Simulation summary

According to DFT (PBEsol), monoclinic InScSi$_{2}$O$_{7}$ (space group C2) has a direction-averaged hole mass m$_{h}$ (harmonic mean) of 2.250 mₑ.

At the r2SCAN meta-GGA level, trigonal yttrium scandium gallium oxide (YScGa$_{2}$O$_{6}$) (space group P$\bar{3}$m1) (-3% equibiaxial strain in (10$\bar{1}$0)) shows a direction-averaged hole mass m$_{h}$ (harmonic mean) of 1.158 mₑ, an E(ε) − E(0) of 19.44 meV atom⁻¹ and an average in-plane normal stress (+ tensile, − compressive) of -9.001 GPa.

At the rSCAN level, rhombohedral BiSnSbS$_{4}$ (space group R3m) shows a direction-averaged hole mass m$_{h}$ (harmonic mean) of 0.341 mₑ.

At the DFT (PBE) level, W2MoS5Se (space group Cm) (+2% uniaxial strain along [010]) shows a direction-averaged hole mass m$_{h}$ (harmonic mean) of 0.634 mₑ.

According to PBE+D3(BJ), Cs2Pb2Cl3Br3 (space group P-4m2) (at 4 GPa) has a direction-averaged hole mass m$_{h}$ (harmonic mean) of 0.143 mₑ.

At the r2SCAN meta-GGA level, monoclinic K$_{2}$S$_{2}$O$_{4}$ClF (space group Pm) (ε_[100] = -3%, uniaxial) (remark: doubtful) shows a direction-averaged hole mass m$_{h}$ (harmonic mean) of 0.526 mₑ.

At the DFT (PBE) level, cubic RbPbI3 (space group Pm-3m) shows a direction-averaged hole mass m$_{h}$ (harmonic mean) of 0.152 mₑ.

According to DFT (PBEsol), Ge2TeSe (space group R3m) (remark: doubtful) has a direction-averaged hole mass m$_{h}$ (harmonic mean) of 0.098 mₑ.

At the DFT (PBE) level, wittichenite (BiCu$_{3}$S$_{3}$) (-1.2% equibiaxial strain in (100)) shows a direction-averaged hole mass m$_{h}$ (harmonic mean) of 0.704 mₑ, an E(ε) − E(0) of 1.111 meV atom⁻¹ and an average in-plane normal stress (+ tensile, − compressive) of -0.633 GPa.

According to DFT (PBEsol), AsTaO4 (space group Cmmm) (at 3 GPa) has a direction-averaged hole mass m$_{h}$ (harmonic mean) of 1.786 mₑ.

At the DFT (PBE) level, cristobalite-type BPO$_{4}$ (ε_[110] = -1%, uniaxial) (remark: doubtful) shows a direction-averaged hole mass m$_{h}$ (harmonic mean) of 3.844 mₑ.

According to rSCAN, monoclinic CaBrCl (space group P2/m) (-1.2% equibiaxial strain in (001)) (remark: doubtful) has a direction-averaged hole mass m$_{h}$ (harmonic mean) of 1.752 mₑ.